First-principles data

When ordered W₀.₂₅Mo₀.₇₅Se₂ (P6̄m2, No. 187) is calculated with r2SCAN shifted to the HSE06 gap with spin–orbit coupling, the theoretical offset of the absorption onset above the band gap is 0.36 eV, the energy at which direct absorption first reaches 10 per micrometre is 2.04 eV, the direct-transition absorption coefficient α(589 nm) is 12 per μm and the ideal solar conversion efficiency of a 0.5 micron thick PV cell without phonon-assisted absorption is 22.1 %. We ran r2SCAN shifted to the HSE06 gap with spin–orbit coupling on Ba3Bi2 (R-3c) and found that its theoretical offset of the absorption onset above the band gap is 0.14 eV, its energy at which direct absorption first reaches 10 per micrometre is 1.52 eV, its direct-transition absorption coefficient α(589 nm) is 30 per μm and its ideal solar conversion efficiency of a 0.5 micron thick PV cell without phonon-assisted absorption is 23.2 %.